{"compound": "CuW5", "space_group": "#123", "system": "at the lattice parameters of Nb5Cu", "method": "HSE06", "theoretical band-gap energy [eV]": 0.0}
{"compound": "ZnSnTe2", "space_group": "#160", "method": "r2SCAN0", "theoretical smallest direct gap [eV]": 1.212}
{"compound": "Zn4Ti2La", "space_group": "#139", "method": "PET-OMat-S (machine-learned potential)", "VRH shear modulus G [GPa]": 40.23, "Young's modulus E in the Hill approximation [GPa]": 102.1, "elastic constant C11 [GPa]": 135.3, "elastic constant C12 [GPa]": 60.59, "elastic constant C13 [GPa]": 38.07, "elastic constant C33 [GPa]": 121.5}
{"compound": "Ga3MgBa", "space_group": "#22", "method": "WC", "theoretical band-gap energy [eV]": 0.0}
{"compound": "Ti3Sr4O10", "space_group": "#139", "system": "biaxial ε∥ = +0.5%, (001) plane", "method": "rigid-ion Morse (force field)", "strain energy per atom [meV per atom]": 0.447, "average in-plane stress (tensile positive) [GPa]": 1.102}
{"compound": "lithium hexafluorotitanate (Li2TiF6)", "space_group": "#162", "method": "vdW-DF2", "elastic Debye temperature θD [K]": 548.7}
{"compound": "Ga2AgMo", "space_group": "#123", "method": "r2SCAN", "ρλ product along [001] [10⁻¹⁶ Ω m²]": 10.26}
{"compound": "HgMg3Se4", "space_group": "#215", "system": "biaxial ε∥ = +0.8%, (111) plane", "method": "PBEsol+D3(BJ)", "atomic volume [A^3/atom]": 27}
{"compound": "PbGe3Si", "space_group": "#44", "method": "HSE06", "atomic volume [A^3/atom]": 25}
{"compound": "Ba2IrZnO6", "space_group": "Fm-3m", "system": "-2% biaxial strain in the (001) plane", "method": "PBEsol", "remark": "not the ground state", "lowest zone-center optical phonon frequency (negative if imaginary) [cm^-1]": 69.88}
{"compound": "AuGeP", "space_group": "#160", "method": "PET-OMat-S (machine-learned potential)", "lowest zone-center optical phonon frequency (negative if imaginary) [cm^-1]": -29.63}
{"compound": "SnCdK2S4", "space_group": "#121", "system": "biaxial ε∥ = +1.5%, (110) plane", "method": "HSE06", "theoretical band-gap energy [eV]": 3.1, "observed": "unstrained SnCdK2S4 (monoclinic): band gap 2.2 eV"}
{"compound": "CoAuAg2O4", "space_group": "#6", "system": "at the lattice parameters of Na2AuCoO4", "method": "r2SCAN", "magnetization M [μ_B/atom]": 0.0}
{"compound": "CsInS2", "space_group": "R-3m", "method": "PBEsol", "effective mass of electrons [m₀]": 0.21}
{"compound": "TeSe2", "space_group": "#5", "method": "HSE06+D3", "theoretical smallest direct gap [eV]": 1.805}
{"compound": "Pd5Ag3", "space_group": "Cmmm", "system": "+0.8% uniaxial strain along [010]", "method": "rMS-RPBEl", "atomic volume [A^3/atom]": 16}